DFT results

Formula & Space group & Functional & Result \\
\hline
monoclinic Li$_3$CeY$_2$Se$_6$ & C2/m, #12 & r²SCAN & average Bader charge of Li 0.91 e; average Bader charge of Ce 1.79 e; average Bader charge of Y 1.96 e; average Bader charge of Se -1.41 e \\
Li3PaGe2Se6 & C2/m & r²SCAN & average Bader charge of Li 0.91 e; average Bader charge of Pa 2.14 e; average Bader charge of Ge 0.78 e; average Bader charge of Se -1.07 e \\
tetragonal Ag$_2$CoCl$_4$ & I$\bar{4}$2m, #121 & r2SCAN+U+rVV10 & average Bader charge of Ag 0.61 e; average Bader charge of Co 1.22 e; average Bader charge of Cl -0.61 e \\
tetragonal MgNb$_2$Pd$_9$ & P4/mmm, #123 & r²SCAN & average Bader charge of Mg 1.60 e; average Bader charge of Nb 1.51 e; average Bader charge of Pd -0.51 e \\
rhombohedral Ca$_2$Mn$_2$Zn$_{15}$ & R$\bar{3}$m, #166 & r²SCAN & average Bader charge of Ca 1.36 e; average Bader charge of Mn 0.34 e; average Bader charge of Zn -0.23 e \\
orthorhombic Pb$_2$InGaS$_5$ & Cmc2$_1$, #36 & r²SCAN & average Bader charge of Pb 1.11 e; average Bader charge of In 1.43 e; average Bader charge of Ga 1.30 e; average Bader charge of S -0.99 e \\
rhombohedral TlVCl$_6$ & R$\bar{3}$, #148 & r2SCAN+rVV10 & average Bader charge of Tl 0.84 e; average Bader charge of V 2.00 e; average Bader charge of Cl -0.47 e \\
rhombohedral C$_8$H$_{24}$O$_{12}$Si$_8$ & R$\bar{3}$, #148 & r2SCAN+rVV10 & average Bader charge of H 0.04 e; average Bader charge of Si 3.26 e; average Bader charge of C -0.83 e; average Bader charge of O -1.70 e \\
La2NiRhO6 & C2/m & r2SCAN+U & average Bader charge of La 2.16 e; average Bader charge of Ni 1.35 e; average Bader charge of Rh 1.58 e; average Bader charge of O -1.21 e \\
Ca2Ni3PdSb4 & P-4m2 & r²SCAN & average Bader charge of Ca 1.43 e; average Bader charge of Ni -0.38 e; average Bader charge of Pd -0.67 e; average Bader charge of Sb -0.26 e \\
monoclinic Y$_4$FeIn & C2/c, #15 & r²SCAN & average Bader charge of Y 1.13 e; average Bader charge of Fe -2.22 e; average Bader charge of In -2.28 e \\
tetragonal ZrRh$_2$Pd & P4/mmm, #123 & r²SCAN & average Bader charge of Zr 1.76 e; average Bader charge of Rh -0.60 e; average Bader charge of Pd -0.57 e \\
trigonal Ir$_3$Si$_2$ & P$\bar{3}$m1, #164 & r²SCAN & average Bader charge of Ir -1.10 e; average Bader charge of Si 1.66 e \\
Ag3Sc3HfSe8 & R-3m & r²SCAN & average Bader charge of Ag 0.47 e; average Bader charge of Sc 1.80 e; average Bader charge of Hf 2.14 e; average Bader charge of Se -1.12 e \\
B18H16S2 & P21/c & r2SCAN+rVV10 & average Bader charge of B 0.65 e; average Bader charge of H -0.59 e; average Bader charge of S -1.12 e \\
triclinic C$_{17}$H$_{16}$ClNO$_2$ & P$\bar{1}$, #2 & r2SCAN+rVV10 & average Bader charge of C 0.18 e; average Bader charge of H 0.06 e; average Bader charge of O -1.17 e; average Bader charge of N -1.38 e; average Bader charge of Cl -0.26 e \\
monoclinic Sc$_2$Ti$_3$Ge$_4$ & P2$_1$/c, #14 & r²SCAN & average Bader charge of Sc 1.51 e; average Bader charge of Ti 1.21 e; average Bader charge of Ge -1.66 e \\
rhombohedral Ca$_4$Pd$_3$ & R$\bar{3}$m, #166 & r²SCAN & average Bader charge of Ca 1.30 e; average Bader charge of Pd -1.73 e \\
HfTi4In & Cmmm & r²SCAN & average Bader charge of Hf 0.21 e; average Bader charge of Ti 0.31 e; average Bader charge of In -1.45 e \\
tetragonal Mn$_5$B$_3$ & I4/mcm, #140 & r²SCAN & average Bader charge of Mn 0.53 e; average Bader charge of B -0.88 e \\
orthorhombic FrLiAm$_2$O$_4$ & Cmcm, #63 & r²SCAN & average Bader charge of Fr 0.78 e; average Bader charge of Li 0.88 e; average Bader charge of Am 1.95 e; average Bader charge of O -1.39 e \\
hexagonal CaFeOS & P6$_3$mc, #186 & r²SCAN & average Bader charge of Ca 1.56 e; average Bader charge of Fe 1.10 e; average Bader charge of O -1.40 e; average Bader charge of S -1.26 e \\
tetragonal BaPdCuGa$_2$ & P4/nmm, #129 & r²SCAN & average Bader charge of Ba 1.25 e; average Bader charge of Pd -0.68 e; average Bader charge of Cu -0.53 e; average Bader charge of Ga -0.02 e \\
tetragonal Ce$_3$Ru$_4$Ge$_{13}$ & P4$_2$mc, #105 & r²SCAN & average Bader charge of Ce 1.50 e; average Bader charge of Ru -0.67 e; average Bader charge of Ge -0.14 e \\
VNiRh2 & R-3m & r²SCAN & average Bader charge of V 1.26 e; average Bader charge of Ni -0.16 e; average Bader charge of Rh -0.55 e \\
orthorhombic YMg$_5$Pd$_2$ & Immm, #71 & r²SCAN & average Bader charge of Y 1.68 e; average Bader charge of Mg 1.16 e; average Bader charge of Pd -3.74 e \\
monoclinic AgBi$_2$Se$_4$ & C2/m, #12 & r2SCAN+rVV10 & average Bader charge of Ag 0.42 e; average Bader charge of Bi 1.09 e; average Bader charge of Se -0.65 e \\
monoclinic silver tetrachloroaurate & C2/c, #15 & r2SCAN+rVV10 & average Bader charge of Ag 0.63 e; average Bader charge of Au 0.84 e; average Bader charge of Cl -0.37 e \\
cubic TaOsSb & F$\bar{4}$3m, #216 & r²SCAN & average Bader charge of Ta 1.40 e; average Bader charge of Os -1.50 e; average Bader charge of Sb 0.10 e \\
tetragonal Ta$_3$Si$_2$ & P4/mbm, #127 & r²SCAN & average Bader charge of Ta 0.81 e; average Bader charge of Si -1.21 e \\
rock-salt LaP & Fm-3m & r2SCAN+rVV10 & average Bader charge of La 1.72 e; average Bader charge of P -1.72 e \\
orthorhombic BaZnIn$_2$Sn & Imm2, #44 & r²SCAN & average Bader charge of Ba 1.25 e; average Bader charge of Zn -0.23 e; average Bader charge of In -0.28 e; average Bader charge of Sn -0.46 e \\